Calculated properties

Q: What does HSE give for the La-La pair (La(Hf)–La(Hf)) in hafnon (HfSiO4) (charge -1, spin 1/2, about C2h symmetry)?
A: The total spin-up minus spin-down population of the Hf atoms is -0.01 electrons, the total spin-up minus spin-down population of the La atoms is 0.02 electrons, the total spin-up minus spin-down population of the O atoms is 1.01 electrons and the total spin-up minus spin-down population of the Si atoms is -0.02 electrons.

Task: estimate the HSE result for the Hf-Zr pair (Hf(La)–Zr(La)) in hexagonal La2O3 (P-3m1) (charge +1, spin 1/2, about Cs symmetry) (remark: this charge is never the stable one).
Answer: total spin-up minus spin-down population of the Hf atoms 0.01 electrons, total spin-up minus spin-down population of the La atoms 0.37 electrons, total spin-up minus spin-down population of the O atoms 0.45 electrons and total spin-up minus spin-down population of the Zr atoms 0.18 electrons

Task: estimate the PBEsol on HSE06 geometries result for In on Hf's site next to N on O's site in monoclinic HfO2 (P21/c) (charge -1, spin 1/2, on the O site with 3 Hf at a mean 2.08 Å, about C1 symmetry) (remark: this charge is never the stable one).
Answer: total spin-up minus spin-down population of the Hf atoms 0.00 electrons, total spin-up minus spin-down population of the In atoms 0.00 electrons, total spin-up minus spin-down population of the N atoms 0.81 electrons and total spin-up minus spin-down population of the O atoms 0.19 electrons

Task: estimate the HSE result for the La-Si pair (La(Hf)–Si(Hf)) in ZrHfO4 (Pc) (polar orthorhombic phase, Hf and Zr in alternate (001) planes, charge 0, spin 1/2, about C1 symmetry) (remark: a lower, rearranged state exists).
Answer: total spin-up minus spin-down population of the Hf atoms -0.01 electrons, total spin-up minus spin-down population of the La atoms 0.01 electrons, total spin-up minus spin-down population of the O atoms 1.02 electrons, total spin-up minus spin-down population of the Si atoms 0.00 electrons and total spin-up minus spin-down population of the Zr atoms -0.01 electrons